DFT results

MgGaAlTe₃Se in No. 1; r2SCAN + spin-orbit coupling; undoped carriers of each sign (900 K) 1.4e+15 per cm³
Ag₂CdSnSe₃S in No. 8; r2SCAN + spin-orbit coupling (remark: The undoped crystal's own electrons and holes change the coefficient by 10 μV/K or more up to 10¹⁹ per cm³ at 600 K and up to 10²⁰ at 900 K, and the second set's often at heavier doping and lower temperature too. Those values, of which some even have their sign reversed, hang on the gap, and on giving electrons and holes the same relaxation time. r2SCAN usually makes a gap too narrow. HSE06 gives these bands a gap of 0.81 eV); undoped carriers of each sign (300 K) 2.2e+16 per cm³; undoped carriers of each sign (600 K) 9.6e+17 per cm³; undoped carriers of each sign (900 K) 5e+18 per cm³
PbS₂ in No. 140; r2SCAN + spin-orbit coupling (remark: The undoped crystal's own electrons and holes change the coefficient by 10 μV/K or more up to 10¹⁸ per cm³ at 300 K, up to 10¹⁹ at 600 K and up to 10¹⁹ at 900 K, and the second set's often at heavier doping and lower temperature too. Those values, of which some even have their sign reversed, hang on the gap, and on giving electrons and holes the same relaxation time. r2SCAN usually makes a gap too narrow. HSE06 gives these bands a gap of 0.25 eV); undoped carriers of each sign (300 K) 1.6e+18 per cm³; undoped carriers of each sign (600 K) 6.6e+18 per cm³; undoped carriers of each sign (900 K) 1.5e+19 per cm³
Sr4PdTi3O12 in P-1; r2SCAN + spin-orbit coupling (remark: The undoped crystal's own electrons and holes change the coefficient by 10 μV/K or more up to 10¹⁹ per cm³ at 900 K, and the second set's often at heavier doping and lower temperature too. Those values hang on the gap, and on giving electrons and holes the same relaxation time. r2SCAN usually makes a gap too narrow. HSE06 gives these bands a gap of 2.25 eV); undoped carriers of each sign (600 K) 4.5e+15 per cm³; undoped carriers of each sign (900 K) 3.2e+17 per cm³
Li₂AuIn in No. 216; HSE06 + spin-orbit coupling; undoped carriers of each sign (300 K) 1.1e+22 per cm³; undoped carriers of each sign (600 K) 1.1e+22 per cm³; undoped carriers of each sign (900 K) 1.1e+22 per cm³
NbOI₂ in No. 5; HSE06 + spin-orbit coupling; undoped carriers of each sign (900 K) 1.5e+16 per cm³
TaNiB₂ in No. 62; r2SCAN + spin-orbit coupling (remark: The undoped crystal's own electrons and holes change the coefficient by 10 μV/K or more up to 10²¹ per cm³ at 300 K, up to 10²¹ at 600 K and up to 10²¹ at 900 K, and the second set's often at heavier doping and lower temperature too. Those values hang on the overlap, and on giving electrons and holes the same relaxation time. r2SCAN can close a real gap. HSE06 gives these bands no gap); undoped carriers of each sign (300 K) 2.8e+21 per cm³; undoped carriers of each sign (600 K) 2.9e+21 per cm³; undoped carriers of each sign (900 K) 3.2e+21 per cm³
GeAs2Te4 in R-3m; HSE06 + spin-orbit coupling; undoped carriers of each sign (300 K) 1.9e+16 per cm³; undoped carriers of each sign (600 K) 1.9e+18 per cm³; undoped carriers of each sign (900 K) 1.3e+19 per cm³